Q: What does r2SCAN+rVV10 give for P2O3S2 (space group #199)?
A: The E_form is -1.3 eV per atom.

Task: estimate the r2SCAN result for HgAl2O4 (space group Fd-3m).
Answer: crystal density 6.99 g/cc, E_hull (compound itself excluded from the hull) 102 meV atom⁻¹ and atomization energy per atom 5.09 eV per atom

Q: What does r2SCAN, harmonic give for Ce3Pt3Sb4 (cerium platinum antimonide) (space group #220)?
A: The upper bound over lower bound of the lowest forbidden phonon frequency range (DFT-r2SCAN, 1 if there is none) is 1, the maximum phonon frequency (r2SCAN) is 170 cm-1, the min. optical phonon freq. at Γ (DFT-r2SCAN, neg. if imag.) is 58 cm-1, the average vibrational frequency of Sb (r2SCAN) is 124 cm-1, the r2SCAN rms vibrational amplitude of Sb per Cartesian direction at 298 K is 0.08 Å and the r2SCAN rms vibrational amplitude of Sb per Cartesian direction at 0 K is 0.0359 Å.

Q: What does r2SCAN+rVV10 give for KBaP (space group P-62m)?
A: The crystal density is 3.56 g/cc, the E_hull (compound itself excluded from the hull) is 42 meV atom⁻¹ and the atomization energy per atom is 3.08 eV per atom.